| formula | symmetry | system | theory | remark | result |
|---|---|---|---|---|---|
| Ca3MgCu2 intermetallic | #123 | -1% biaxial strain parallel to (100) | HSE | without LO-TO splitting | highest phonon wavenumber at q = 0 (without LO–TO splitting) 201 cm^-1 |
| F6HHfTl | #1 | - | GGA-PBEsol | - | arithmetic mean of the Voigt and Reuss shear moduli 3.47 GPa; isotropic Young's modulus in the Voigt–Reuss–Hill (VRH) scheme 8.92 GPa; Voigt-Reuss-Hill Poisson ratio ν_VRH 0.286; isotropic aggregate VP 1.515 km/s; speed of sound (shear waves, polycrystal) 0.829 km/s |
| Si5Ge3Sn2 | R3m | at 4 GPa | GGA-PBEsol | - | lowest Γ-point phonon frequency excluding acoustic modes (imaginary reported as negative) 34.87 cm^-1 |
| Zr2Zn3Al intermetallic | #25 | - | SG4 | - | V/N 16.9 Å3/atom |